Computed values

Crystal	Space group	Theory	Result
Sn$_2$GeTe$_3$	#62	phonons at Γ and the response to a field (r2SCAN)	DC dielectric constant specified in the AMSET settings 24.6; effective polar phonon frequency in energy units 16 meV
LuOBr	R-3m	HSE06	calculated band-gap energy 5.06 eV